DFT results

1. amorphous InGaZnO4 generated with a cooling rate of 270 K/ps, O atom (bonded to 2 In, 1 Ga and 1 Zn at 1.86 to 2.43 Å), undefected host, quenched structure no. 7: HSE06 on r2SCAN geometries (remark: such values missed their lab check; a learned potential made the glass) oxygen-17 quadrupolar coupling C_Q -3.72 MHz